{"compound": "hydroxylated hexagonal La2O3(0001), with 10.0 OH per nm²", "system": "N atom (bonded to 2 C, and to La of the surface) of intact adsorbed pyridine, coverage 0.83 per nm²", "method": "PBEsol ΔSCF on r2SCAN+rVV10 geometries", "remark": "its lab check passed, but had no case like this; one of several forms of this termination; the surface is metastable, as it has a lower form; a little less sure, as it converged slowly", "core-level N 1s binding energy (from the vacuum level of the adsorbate-free surface, calibrated to one measured line) [eV]": 403.78}
{"compound": "gaseous TiCl4", "system": "name: titanium tetrachloride", "method": "binary-encounter-Bethe (BEB) theory on G0W0 levels//ωB97X-D3(BJ)", "remark": "not checked against measurements", "peak total electron-impact ionization cross section [Å²]": 16.5, "electron energy at the peak of the ionization cross section [eV]": 71}
{"compound": "amorphous ternary oxide containing gallium and zinc in a mole ratio of 5 to 1", "system": "O atom (bonded to 2 Ga and 1 Zn; 3.43 Å from the defect) at an O vacancy (charge +2; the missing O was bonded to 3 Ga; nearest metals Ga at 2.3 Å, Ga at 2.3 Å, Ga at 2.9 Å, Ga at 3.0 Å and Zn at 3.3 Å)", "method": "HSE06 on r2SCAN geometries", "remark": "such values missed their lab check; a learned potential made the glass; includes a lasting rearrangement of the glass", "quadrupole coupling C_Q of ¹⁷O [MHz]": 6.16}
{"compound": "α-GaN", "system": "Li-for-Ga substitution next to an In-for-Ga substitution (LiGa–InGa), charge -2, Cs symmetry, local vibrational mode: the 6th highest of 9, mostly of atoms other than the defect's Li, in a phonon gap", "method": "DFT-r2SCAN", "share of the mode's kinetic energy (on an N 2.03 Å from the defect's Li, the higher in share of 2 such)": 0.27, "share of the mode's kinetic energy (on an N 2.02 Å from the defect's Li)": 0.20, "share of the mode's kinetic energy (on an N 2.03 Å from the defect's Li, the lower in share of 2 such)": 0.15, "share of the mode's kinetic energy (on an N 1.99 Å from the defect's Li)": 0.09, "share of the mode's kinetic energy (on the defect's Li)": 0.05}
{"compound": "dangling bond of N3≡Ga• type near the SiO₂ interface with both polar faces of Al₀.₂₅Ga₀.₇₅N", "system": "0.6 Å into the Al0.25Ga0.75N from interface 1, the metal face, (0001), of Al0.25Ga0.75N against SiO2, total charge 0, reaction: among the atoms of Ga-H + H2O, a step that breaks Ga-H and O-H and forms Ga-O and H-H", "method": "DFT-HSE06", "remark": "one path at one site in one model; a more direct path may be much lower; not checked against measurements", "energy of the transition state relative to the neutral passivated site alone and H2O in the gas [eV]": -0.96}
{"compound": "hydroxylated monoclinic ZrO2(-111), with 4.5 bridging OH per nm²", "system": "Al atom (bonded to 2 C and Cl, and to 2 O of the surface) of intact adsorbed AlMe2Cl, coverage 0.75 per nm²", "method": "r2SCAN on r2SCAN+rVV10 geometries", "remark": "partly dissociated, with a bond stretched by over 18%; a bond of the surface opens", "Bader charge of Al (ground state) [e]": 2.37, "Bader charge of Al (with the core hole, counting its charge) [e]": 2.52, "adsorbate's gain of Bader electrons with the core hole (which overstates the charge transfer)": 0.26}
{"compound": "diamond(100)-(2×1), with one H on each dimer atom", "system": "etch step (*C)CH3 → *CH + CH2(g) (CH2 leaving; once the site has reacted with 2 H2), 1.01 nm² cell", "method": "HSE06-D3(BJ)//r2SCAN+rVV10", "remark": "its k-points omit Γ, so the gap may be too wide", "calculated gap of the thin slab with its surface states (before the step) [eV]": 4.51, "highest occupied level of the slab (before the step, relative to vacuum) [eV]": -4.98, "lowest unoccupied level of the slab (before the step, relative to vacuum) [eV]": -0.47}
{"compound": "α-AlF3(01-12) at its fivefold site", "system": "ligand transfer F* + BCl3 → Cl* + BFCl2, which hands Cl to a top Al atom (originally bonded to 5 F; already with 1 Cl in place of as many F), 1.92 nm² cell", "method": "HSE06-D3(BJ)//r2SCAN+rVV10", "remark": "not checked against measurements; other bonds change too", "adsorption energy before reaction (negative if bound) [eV]": -0.71}
{"compound": "O interstitial near the interface of SiO₂ and Si₀.₅Ge₀.₅(001) strained to Si", "system": "1.0 Å into the Si0.5Ge0.5 from interface 2, bonded to 2 Si at charge 0", "method": "HISS", "remark": "one site in one model; shallow levels aren't counted", "stable charge across the gap of Si0.5Ge0.5 [e]": 0.00}
{"compound": "monoclinic HfO2", "space_group": "P21/c", "system": "Sr on Hf's site next to W on Hf's site, charge -1, spin 1/2, about C1 symmetry", "method": "DD-PBE0 on HSE06 geometries", "net spin on all the Hf atoms [electrons]": 0.03, "net spin on all the O atoms [electrons]": 0.23, "net spin on all the Sr atoms [electrons]": 0.00, "net spin on all the W atoms [electrons]": 0.73}
{"compound": "clean (0001) surface of ruthenium", "system": "Cl atom (bonded to Al, and to Ru of the surface; one of 2 alike) of intact adsorbed AlMeCl2, areal coverage of 0.99 per square nanometer", "method": "PBEsol ΔSCF on r2SCAN+rVV10 geometries", "remark": "its lab check passed, but had no case like this; at best metastable, as a reacted form is lower", "core-level Cl 2p3/2 binding energy (from the Fermi level, calibrated to one measured line) [eV]": 198.67}
{"compound": "Co/Cu(2 ML)/Ir(111) (single adatom, pseudomorphic film)", "method": "transition-state theory on PBEsol with r2SCAN+rVV10's prefactor", "remark": "not checked against measurements; the added element's arrangement is assumed; the prefactor is assumed, and may be tenfold off; only a scale, as the barrier is under 3 kT", "rate per path of exchange with a surface atom (25 °C) [s⁻¹]": 3.8e+11, "rate per path of exchange with a surface atom (100 °C) [s⁻¹]": 6.3e+11, "rate per path of exchange with a surface atom (250 °C) [s⁻¹]": 1.1e+12, "rate per path of exchange with a surface atom (400 °C) [s⁻¹]": 1.5e+12}